DFT results

Formula, Space group, Case, Theory, Remark, Result
Ta₂VRu₅, Pbam, -, DFT-HSE06, -, density of states within about 0.4 eV of the Fermi level 0.315 states/eV per atom
Ti₆RuAlC₄, P6̄m2, "neutral Ti-site vacancy (V_{Ti}) (site 3 of 3), 48-atom simulation cell", DFT-r2SCAN, -, density of states within about 0.4 eV of the Fermi level 0.389 states/eV per atom
MgPd₉Zn₂, P4/mmm, "Al at the Zn position (Al_{Zn}), 1 in every 8 substituted", DFT-HSE06, -, density of states within about 0.4 eV of the Fermi level 0.636 states/eV per atom
Nb₂Pt₂S₄Te₃Se, P1, -, DFT (LDA), -, density of states within about 0.4 eV of the Fermi level 0.513 states/eV per atom
Ti₃Ga₂N, P4₁32, -, DFT (LDA), -, density of states within about 0.4 eV of the Fermi level 0.718 states/eV per atom
BaPd6Sb4, P-6m2, "Bi substituting for Sb (9-fold site), 1 in 12", DFT-PBEsol, -, density of states within about 0.4 eV of the Fermi level 0.481 states/eV per atom
Pd₄Fe₇PtCo₄Ni₄, I4mm, -, DFT-r2SCAN, -, density of states within about 0.4 eV of the Fermi level 0.634 states/eV per atom; spin polarisation near the Fermi level -51.66 %; largest spin moment on one atom 3.486 μB
TiSnPt₂Se₈, P3m1, "neutral Sn antisite on the Pt site (Sn_{Pt}) (site 1 of 2), 36-atom simulation cell", BEEF-vdW, -, density of states within about 0.4 eV of the Fermi level 0.227 states/eV per atom
Ca₃Pd₄Al₄, I4̄2m, "neutral Al antisite on the Pd site (Al_{Pd}), 33-atom simulation cell", SCAN+rVV10, -, density of states within about 0.4 eV of the Fermi level 0.420 states/eV per atom
L12 TiAl₃, Pm3̄m, "W at the Ti position (W_{Ti}), 6.25% W doping", DFT-r2SCAN, -, density of states within about 0.4 eV of the Fermi level 0.516 states/eV per atom
La₃PdGe₃, Imm2, "neutral La-site vacancy (V_{La}) (next to 5 Ge and 2 Pd), 35-atom simulation cell", DFT-r2SCAN, -, density of states within about 0.4 eV of the Fermi level 0.646 states/eV per atom
La2Pd4InSi3, P-4m2, "Pt substituting for Pd (site 3 of 3), 1 in 16", r2SCAN+SOC, -, density of states within about 0.4 eV of the Fermi level 0.526 states/eV per atom
CrFe₄Rh, F4̄3m, -, HISS, -, density of states within about 0.4 eV of the Fermi level 0.387 states/eV per atom; spin polarisation near the Fermi level -14.43 %; largest spin moment on one atom 3.570 μB
Ba₄MgZn₃Ge₄, Imm2, -, DFT-PBEsol, -, density of states within about 0.4 eV of the Fermi level 0.384 states/eV per atom; energy of mixing from BaZnGe and BaMgGe in the P63/mmc structure 13.80 meV/atom
3R-NbSe₂, -, "Bi at the Se position (Bi_{Se}) (site 1 of 2), 1 in every 32 substituted", HSE06+D3(BJ), "doubtful: the cells may differ in a second way, such as a distortion that only some of them made, so their differences needn't come from the stated change", density of states within about 0.4 eV of the Fermi level 0.372 states/eV per atom
Fe4Al3Si, P4/mmm, -, DFT-r2SCAN, -, density of states within about 0.4 eV of the Fermi level 0.756 states/eV per atom; spin polarisation near the Fermi level -50.27 %; largest spin moment on one atom 0.956 μB